DFT results

In2SbAs in P-4m2, As 3d5/2 core level by HSE06 → binding energy from the Fermi level 40.05 eV
C11b molybdenum disilicide, Mo 3d5/2 by HSE06 → binding energy from the Fermi level 226.47 eV
rock-salt scandium arsenide, As 3d5/2 by HSE06 → binding energy from the Fermi level 39.60 eV